First-principles data

* gaseous PClBr2, name: dibromochlorophosphine: r2SCAN-D4//ωB97X-D3(BJ) (remark: not checked against measurements) adiabatic ionization energy 9.24 eV, vertical electron affinity 0.28 eV, adiabatic electron affinity 1.81 eV, anion vertical detachment energy 3.53 eV